Simulation summary

## Gd2SeBr2 (R-3m)
r2SCAN+D4 results
largest atomic moment: 7.07 μB
magnetisation: 0.00 T
size of the spin polarisation at Fermi level: 0.00 %
lead of parallel spins over the best other order: -44 meV per magnetic atom

## Hf4C3 (31-1) (C2/m)
DFT-r2SCAN results
adsorption energy of whole H2O in r2SCAN: -0.93 eV

## ScNi2In2 (P-3m1), (0001) surface, no spin
DFT-r2SCAN results
work function: 4.13 eV

## Ca3BiO (Pm-3m), no spin
r2SCAN+rVV10 results
density: 5.12 g/cm³
cohesive energy: 4.15 eV/atom
states at Fermi level: 0.537 per eV per atom

## Ta2CH2 (P-3m1)
DFT-r2SCAN results
density: 13.67 g/cm³
energy above competing phases: 45 meV/atom
cohesive energy: 6.03 eV/atom
states at Fermi level: 0.33 per eV per atom

## ZrTaTc2 (110) (Fm-3m)
DFT-r2SCAN results
surface energy: 2.73 J/m2

## BaLa2O4 (Fd-3m)
r2SCAN+rVV10 results
volume: 20.4 Å³/atom

## AlI3Cl6 (C2/c)
DFT-HSE06 results
calculated least direct gap: 2.56 eV
calculated band gap with spin-orbit coupling: 2.48 eV

## MoS5 (Cmcm)
rev-vdW-DF2 results
formation energy: -0.21 eV/atom

## Ti6BN3 (P21/m), (20-1) surface
DFT-r2SCAN results
surface energy: 2.00 J/m2

## NbTe3 (Cmcm)
r2SCAN+D4 results
volume: 27.1 Å³/atom

## AcPt2In (P63/mmc)
time-dependent r2SCAN results
main peak of electron energy loss by TDDFT: 26.2 eV

## orthorhombic La2TiO5
DFT-r2SCAN results
depth of the self-trapped hole's level: 2.22 eV
hole self-trapping energy: 0.90 eV
depth of the level of a hole self-trapped on O: 2.22 eV

## MgZn7Se8 (F-43m), Sb on the Mg site (Sb(Mg))
the study of a defect in HSE06 (with r2SCAN's lattice and size correction) results
defect's donor level by HSE06, below the conduction-band bottom: 0.45 eV
defect's deepest level by HSE06, from the nearer band edge: 0.57 eV

## AlN (Fm-3m), Cr on the Al site (Cr(Al))
the study of a defect (r2SCAN, against HSE06's band edges) results
defect's formation energy in mid-gap, under the growth that favours it: 0.19 eV

## Sc2Mo (Cmcm)
DFT-r2SCAN results
bulk modulus: 72 GPa

## CdZn4O5 (Cmc21)
DFT-r2SCAN results
formation energy: -1.54 eV/atom

## Cu2MnTe3 (10-1) (P21/m)
r2SCAN+rVV10 results
surface energy: 0.19 J/m2

## Zr2GeN (P63/mmc), isolated Mg solute atom
DFT-r2SCAN results
heat of solution of Mg: -0.08 eV
heat of solution of Mg at saturation: 0.42 eV
change of volume by one atom of Mg: -3.5 Å³

## Rb16K7PbRh8Cl48 (Cm)
DFT-r2SCAN results
remark: the magnetic order is undecided
net magnetic moment: 0.01 μB/atom

## La4CoIn (F-43m)
r2SCAN+rVV10 results
volume: 28.7 Å³/atom

## clinokurchatovite (CaMgB2O5)
DFT-r2SCAN results
calculated band gap: 6.25 eV

## high-temperature clinoenstatite (MgSiO3) (C2/c), (110) surface
DFT-r2SCAN results
semilocal electron affinity: 2.42 eV
semilocal ionisation energy: 7.90 eV

## NiGaSi (F-43m)
DFT-r2SCAN results
formation energy: -0.35 eV/atom

## Ag2ZnGeTe4 (I-4)
HSE06+D3 results
calculated least direct gap: 1.05 eV
calculated band gap with spin-orbit coupling: 0.83 eV
density: 6.17 g/cm³
energy above competing phases: 20 meV/atom

## CaLaFeWO6 (P1), (101) surface
r2SCAN+U+rVV10 results
remark: may be polar
surface energy: 1.40 J/m2

## BeSO4 (I-4)
DFT-r2SCAN results
bulk modulus: 36 GPa

## Li3LaAs2 (P-3m1)
r2SCAN+rVV10 results
bulk modulus: 55 GPa

## In2TeO6 (P321)
DFT-r2SCAN results
mean linear thermal expansion at 300 K in the full quasi-harmonic approximation by r2SCAN: 5.0 10⁻⁶/K
share of the positive part of the expansion at 300 K that modes with a negative Grüneisen parameter cancel, by r2SCAN: 0.00 %

## Ta3Rh (Pm-3n), (211) surface
DFT-PBEsol results
surface energy: 3.00 J/m2

## Ta6CN (P-31c)
DFT-r2SCAN results
density: 15.47 g/cm³
energy above competing phases: 108 meV/atom
cohesive energy: 8.07 eV/atom
states at Fermi level: 0.79 per eV per atom

## LiMgAlF6 (P321)
DFT-HSE06 results
calculated band gap: 10.38 eV